{"formula": "RbK2NpO5", "sg": "Immm", "xc": "DFT (r2SCAN)", "first-neighbor distance r(Np–O) [Å]": 1.95, "first-neighbor distance r(K–O) [Å]": 2.67, "first-neighbor distance r(Rb–O) [Å]": 3.14}
{"formula": "hexagonal V₄InC₃", "sg": "P6₃/mmc", "xc": "DFT (r2SCAN)", "first-neighbor distance r(V–C) [Å]": 1.99, "first-neighbor distance r(V–In) [Å]": 2.91}